Calculated properties

Crystal  Symmetry  System  Method  Remark  Result
β-Si3N4(0001) with 6.0 NH2 and 6.0 NH per nm²  -  Cl atom (bonded to Ge; Cl-Ge 2.19 Å; one of 2 alike) of intact adsorbed GeCl4, coverage 0.67 per nm²  r2SCAN ΔSCF on r2SCAN+rVV10 geometries  not checked against measurements; a bond of the surface opens  core-level Cl 2p3/2 binding-energy shift (relative to Cl bonded to Ge in gaseous GeCl4) -3.95 eV; initial-state part of the Cl 2p3/2 shift (relative to Cl bonded to Ge in gaseous GeCl4) -2.75 eV; final-state (screening) part of the Cl 2p3/2 shift (relative to Cl bonded to Ge in gaseous GeCl4) -1.20 eV
1H-WSe₂ monolayer, free-standing, with one top-side Se point vacancy and one Cd atom  -  -  RPBE on r2SCAN+rVV10 geometries  the same calculation in r2SCAN+rVV10 missed its lab check  binding energy (at its deepest site, against the free atom, positive if bound) -0.86 eV; energy relative to the free atom (at the transition state for passing through) 6.04 eV; energy relative to an adatom on the pristine sheet (at its deepest site) 0.71 eV; energy relative to an adatom on the pristine sheet (at the transition state for passing through) 5.89 eV
amorphous InGaZnO4 (cooled at 3 K/ps)  -  O atom (bonded to 2 Ga and 1 Zn at 1.83 to 1.97 Å), defect-free, quenched sample 8  HSE06 on r2SCAN geometries  such values missed their lab check; a learned potential made the glass  quadrupole coupling C_Q of ¹⁷O 4.63 MHz
amorphous SiO₂ film surface with an areal OH density of 4.1/nm²  -  H2 adsorbed on a full inhibitor layer of methanesulfonic acid (bound by MeSO3H + OH* → CH3SO3* + H2O; 3.4 per nm²), 1.45 nm² cell  transition-state theory on HSE06-D3(BJ)//r2SCAN+rVV10  r2SCAN+rVV10 missed its lab check on layers' densities and losses; one patch of a glass that a learned potential made; the slab has a lower form  Arrhenius activation energy of molecular desorption (250 °C) 0.03 eV; log10 of the rate constant of molecular desorption in s⁻¹ (150 °C) 12.4; log10 of the rate constant of molecular desorption in s⁻¹ (250 °C) 12.5; log10 of the rate constant of molecular desorption in s⁻¹ (350 °C) 12.5; log10 of the rate constant of molecular desorption in s⁻¹ (450 °C) 12.5
a-Ga-Zn-O (cation ratio Ga:Zn = 1:5)  -  Zn atom (bonded to 3 O and 1 H; to 4 O without the defect; 1.77 Å from the defect) at an O vacancy holding two H (charge 0; as two H on metals; the missing O was bonded to 2 Ga and 1 Zn; nearest metals Ga at 1.7 Å, Zn at 1.9 Å, Ga at 2.9 Å, Zn at 3.4 Å and Zn at 3.6 Å)  LAK on r2SCAN geometries  such values missed their lab check; a learned potential made the glass; includes a lasting rearrangement of the glass  quadrupole coupling C_Q of ⁶⁷Zn 24.7 MHz
amorphous Ga₂O₃  -  Ga atom (bonded to 5 O; 3.90 Å from the defect) at an O vacancy (charge 0; the missing O was bonded to 3 Ga; nearest metals Ga at 1.1 Å, Ga at 1.7 Å, Ga at 2.6 Å, Ga at 3.1 Å and Ga at 3.5 Å)  LAK on r2SCAN geometries  such values missed their lab check; a learned potential made the glass  quadrupole coupling C_Q of ⁷¹Ga 11.0 MHz
hydroxylated monoclinic HfO₂(1̄11) bearing 2.3 μ1-OH, 2.3 bridging OH and 2.3 H₂O per nm²  -  etch step *Hf + *OH + HF(g) + HF(g) → *Hf-F + HF(g) + H2O(g) (HF turning OH into H2O, with a second HF as the proton's relay), 1.31 nm² cell  rev-vdW-DF2//r2SCAN+rVV10  not checked against measurements; the product is barely a minimum  reaction energy (from the separated reactants to the adsorbed products, before desorption) -2.16 eV
post-reaction complex of the ligand exchange TiBr₄ + Al(CH₃)₃ → Ti(CH₃)Br₃ + Al(CH₃)₂Br in the gas phase  -  singlet  PBE0-D3(BJ)//ωB97X-D3(BJ)  not checked against measurements  enthalpy at 298 K relative to the separated reactants -71.7 kJ/mol
(CH₃)₃CNH₂* dissociation into CH₃C(CH₃)CH₃* and NH₂* on the N/Ti-terminated TiN(100) surface  -  -  harmonic transition-state theory on r2SCAN+rVV10//rev-vdW-DF2  the same calculation in rev-vdW-DF2 missed its lab check on barriers  log10 of the forward rate constant in s⁻¹ (200 °C) -1.3; log10 of the forward rate constant in s⁻¹ (300 °C) 1.5; log10 of the forward rate constant in s⁻¹ (400 °C) 3.5; log10 of the backward rate constant in s⁻¹ (300 °C, per site at unit coverages) 1.2; log10 of the reaction probability per collision from the gas (300 °C) -5.7
clean Cu(111)  -  reaction HfCp(NMe2)3 → Hf(C5H5)(NMe2)2* + NMe2* (HfCp(NMe2)3 = (cyclopentadienyl)tris(dimethylamido)hafnium) at a full inhibitor layer of ethanol (bound by EtOH → C2H5O* + ½ H2; 4.7 per nm²), 1.48 nm² cell  r2SCAN+rVV10  not checked against measurements; a surface atom is drawn up, over an unknown barrier; includes a rearrangement of the surface; the inhibitors move aside, over an unknown barrier  reaction energy (from the separated reactants to the adsorbed products) 0.41 eV
an isolated pair of neutral O and Cd atoms  -  lowest electronic state found, relative to the separate atoms  scalar-relativistic Hartree-Fock  not checked against measurements  interaction energy (1.1 Å apart) 36.94 eV; interaction energy (1.2 Å apart) 23.52 eV; interaction energy (1.3 Å apart) 14.94 eV; interaction energy (1.4 Å apart) 9.300 eV; interaction energy (1.5 Å apart) 5.671 eV; interaction energy (1.6 Å apart) 3.405 eV
NH₂/NH₃-terminated AlN(0001), with NH₂ on 3/4 and NH₃ on 1/4 of the topmost Al atoms  -  reaction N-H* + HfCp(NMe2)3 → N-Hf(NMe2)3* + CpH (HfCp(NMe2)3 = (cyclopentadienyl)tris(dimethylamido)hafnium), 1.00 nm² cell, gas at 10 Pa  transition-state theory on ωB97M-V//r2SCAN+rVV10  r2SCAN+rVV10 missed its lab check on sticking probabilities; a lower path may exist; other bonds change too; the polar slab has an unscreened field; with estimated vibrations  log10 of the net rate per site in s⁻¹, ignoring competing reactions (150 °C) -37.4; log10 of the net rate per site in s⁻¹, ignoring competing reactions (250 °C) -31.1; log10 of the net rate per site in s⁻¹, ignoring competing reactions (350 °C) -26.8; log10 of the net rate per site in s⁻¹, ignoring competing reactions (450 °C) -23.6
Ti(CH₃CH(CH₃)O)4* dissociation to Ti(CH₃CH(CH₃)O)3* + CH₃CH(CH₃)O* on the Al termination of Al₃Ti(110)  -  -  harmonic transition-state theory on RPBE//rev-vdW-DF2  -  log10 of the forward rate constant in s⁻¹ (200 °C) 7.4; log10 of the forward rate constant in s⁻¹ (300 °C) 8.5; log10 of the forward rate constant in s⁻¹ (400 °C) 9.3; log10 of the backward rate constant in s⁻¹ (300 °C, per site at unit coverages) 1.0; log10 of the reaction probability per collision from the gas (300 °C) -12.6
clean Ru(0001)  -  reaction HfCp(NMe2)3 → C11H22HfN3* + H* (by C-H scission; HfCp(NMe2)3 = (cyclopentadienyl)tris(dimethylamido)hafnium) at a full inhibitor layer of ethanethiol (bound by EtSH → C2H5S* + ½ H2; 6.3 per nm²), 1.57 nm² cell, gas at 10 Pa  transition-state theory on rev-vdW-DF2//r2SCAN+rVV10  not checked against measurements; an unconfirmed saddle; with estimated vibrations  Arrhenius activation energy of the reaction from the adsorbed state (250 °C) 2.67 eV; log10 of the rate constant of the reaction from the adsorbed state in s⁻¹ (250 °C) -17.4; log10 of the reaction probability per collision (250 °C) -32.4
HCHO* → CH₂* + O* on the Ni/Si-terminated NiSi(010) surface (lattice parameters b < a < c)  -  -  harmonic transition-state theory on RPBE//rev-vdW-DF2  -  log10 of the forward rate constant in s⁻¹ (200 °C) -1.6; log10 of the forward rate constant in s⁻¹ (300 °C) 1.0; log10 of the forward rate constant in s⁻¹ (400 °C) 2.8; log10 of the backward rate constant in s⁻¹ (300 °C, per site at unit coverages) -7.7; log10 of the reaction probability per collision from the gas (300 °C) -2.1
4H-SiC (P63mc) with a substitutional P concentration of 1.0×10²¹/cm³ (2.08% of C lattice sites)  -  periodic array of neutral dopants, site beside 4 Si (hexagonal), at the undoped r2SCAN lattice, site symmetry 3m, no spin-orbit coupling  LAK on r2SCAN geometries  not checked against measurements; another form is close in energy, and other methods may prefer it  Fermi level above the conduction band edge (undoped host with as many electrons in jellium) 0.326 eV
ordered In₀.₁₂₅Al₀.₈₇₅N  Cm  Ni incorporated on the In sublattice, an ordered alloy  r2SCAN  -  local moment on the Ni atom (charge 0, in its PAW sphere) 1.78 μB; local moment on the Ni atom (charge -1, in its PAW sphere) 1.55 μB
H loss from cyclo[C(CHCH)CHCHCHCHCH]* to the surface, giving cyclo[C(CHC)CHCHCHCHCH]* + H*, on Mo(111)  -  -  r2SCAN+rVV10//rev-vdW-DF2  not checked against measurements  reaction energy (each species adsorbed separately) -0.56 eV
supported Au_3 cluster on bare θ-TaN(0001), Ta-terminated  -  lowest form found, unreacted with the surface  r2SCAN+rVV10  this method missed its lab check; the program warned about an electronic state; the slab's magnetism may be an artefact  binding energy per atom against isolated adatoms (positive if bound) -0.04 eV; energy to detach one atom as an isolated adatom -0.02 eV; energy per atom relative to the bulk metal -0.87 eV; binding energy per atom against free atoms (positive if bound) 4.69 eV
In₂O₃ in the Ia-3 structure with 3.12% substitution of In by Si (9.5×10²⁰ cm⁻³)  -  periodic array of neutral dopants, site beside 6 O, at the undoped r2SCAN lattice, site symmetry -3, no spin-orbit coupling  TASK on r2SCAN geometries  not checked against measurements; another form is close in energy, and other methods may prefer it  shift of the valence band edge on doping (aligned at the host's cores) 0.013 eV; spectral weight kept by the valence band edge 88 %; share of the valence band edge on Si 0.0 %; shift of the conduction band edge on doping (aligned at the host's cores) -0.114 eV; spectral weight kept by the conduction band edge 98 %; share of the conduction band edge on Si 1.0 %
zb-GaN supercell whose cation sublattice is 4.17% magnesium and whose anion sublattice is 4.17% oxygen  -  stress-free, one quasi-random Ga46Mg2N46O2 cell  r2SCAN+rVV10  -  mean Bader charge of Ga 1.66 e; mean Bader charge of Mg 1.70 e; mean Bader charge of N -1.67 e; mean Bader charge of O -1.41 e
ionization of [Si(C₂O₄)₂(H₂O)₂] in water to its conjugate base [Si(C₂O₄)₂(OH)(H₂O)]⁻ and H⁺  -  ligand, in any protonation state: oxalate  ωB97M-V/SMD//B3LYP-D4 with 12 explicit outer waters  this method missed its lab check; the method's mean absolute error on like measurements is 1.6 log units  pKa at 25 °C 1.9; standard Gibbs energy of reaction at 25 °C 11.1 kJ/mol
atomic H on Si-precovered Rh(211) (20.6 Si/nm²)  -  1.07 nm² cell  r2SCAN+rVV10//rev-vdW-DF2  the same calculation in rev-vdW-DF2 missed its lab check on clean surfaces; the surface itself rearranges; the layer rearranges into a lower form than its reference; the slab's lower magnetic state isn't used  formation energy (against H2(g)) -0.40 eV; change in adsorption energy from the clean surface (positive if weaker) 0.27 eV
gaseous In(SiH3)Cl2  -  -  PBE0-D3(BJ)  -  dipole moment 3.86 D; HOMO energy -8.31 eV; calculated HOMO-LUMO gap 6.12 eV; zero-point energy 69.5 kJ/mol; standard entropy at 298 K 369 J/(mol K); harmonic wavenumber of the strongest infrared band 830 cm-1
V_O + 2 H near the amorphous SiO₂/amorphous InGaZnO₄ interface, model 2  -  5.7 Å into the amorphous SiO2 from interface 1  HSE06  one site in one model; not checked against measurements  binding energy (positive if bound) relative to 2 free H atoms (charge 0 before and after) 5.27 eV; binding energy (positive if bound) relative to 2 free H atoms (Fermi level at the CBM of amorphous InGaZnO4) 5.27 eV
O vacancy with added H near the interface of orthorhombic Hf0.5Zr0.5O2(100) on amorphous SiO2  -  0.3 Å into the orthorhombic Hf0.5Zr0.5O2 from interface 1  HSE06  one site in one model; the passivant doesn't stay bonded at the defect; includes a wider rearrangement of the stack; its depth differs with its charge; not checked against measurements  binding energy (positive if bound) relative to interstitial H 2.8 Å into the amorphous SiO2 (Fermi level at the VBM of orthorhombic Hf0.5Zr0.5O2) 0.74 eV; binding energy (positive if bound) relative to interstitial H 2.8 Å into the amorphous SiO2 (Fermi level at mid-gap of orthorhombic Hf0.5Zr0.5O2) 0.74 eV
a-In–Ga–Zn–O with cation ratio In:Ga:Zn = 4:2:3  -  O atom (bonded to 2 In, 1 Ga and 1 Zn at 1.93 to 2.18 Å), defect-free, quenched sample 6  r2SCAN with semicore states  such values missed their lab check; a learned potential made the glass  quadrupole coupling C_Q of ¹⁷O 3.32 MHz
CO adsorbed on Al/Ni-terminated NiAl(110)  -  -  r2SCAN+rVV10//rev-vdW-DF2  the same calculation in rev-vdW-DF2 missed its lab check on binding energies  harmonic free energy of adsorption at 10 Pa (200 °C) -0.33 eV; harmonic free energy of adsorption at 10 Pa (300 °C) -0.10 eV; harmonic free energy of adsorption at 10 Pa (400 °C) 0.12 eV
the gas-phase dissociation HNsBu2 → CH3CHNHCH(CH3)CH2CH3 + C2H5  -  parent molecule: di-sec-butylamine  PBE0-D3(BJ)//ωB97X-D3(BJ)  not checked against measurements  bond dissociation energy at 0 K 3.14 eV
3C-SiC  F4̄3m  Ag incorporated on the C sublattice, charge +3, no free-carrier scattering, 1e20 defects/cm³  PBEsol (partly with r2SCAN force constants) + T-matrix and Boltzmann transport  the same calculation in r2SCAN missed its lab check on dopants that give free carriers; from a small supercell, whose images affect the defect strongly  lattice thermal conductivity at 300 K (with only the defect's mass change) 186 W/(m K)
α-Al₂O₃  R3̄c  interstitial H, net spin 0 μB at charge +1 and 1 μB at charge 0  DD-r2SCAN  one charge is never the lowest (negative U); such values missed their lab check  relaxation energy (charge +1, from the geometry of charge 0) 4.56 eV
Si-I  -  substitutional F, charge +1, F relaxed off the site  PBEsol  from a small supercell, whose images affect the defect strongly  distance from F to Si (the nearest Si among the neighbors of F and of its starting site) 1.68 Å; distance from F to Si (the 2nd to 4th nearest Si among the neighbors of F and of its starting site) 2.84 Å